Calculated properties

Within PET-OMAD-S (machine-learned potential), Nb3InN4 (space group Pm-3m, No. 221) (remark: doubtful: the cell and its end members may not have kept one structure) is found to have an energy of mixing from InN and NbN in the Fm-3m structure of 192.8 meV/atom.